First-principles data

At the DD-PBE0 on HSE06 geometries level, W on Hf's site next to a vacancy of Hf in monoclinic HfO2 (P21/c) (charge -3, spin 1/2, about C1 symmetry, nucleus: O with 3 Hf at 2.08 to 2.27 Å and 1 W at 2.31 Å, 2.31 Å from the atom with the most spin) shows an isotropic ¹⁷O hyperfine constant A_iso of -3.67 MHz, a uniaxial hyperfine constant b of the oxygen-17 nucleus (A∥ = a + 2b) of -3.09 MHz, an electric quadrupole interaction constant eQV_zz/h of O-17 of -1.19 MHz and a net spin within the atom's Voronoi cell of 0.027 electrons.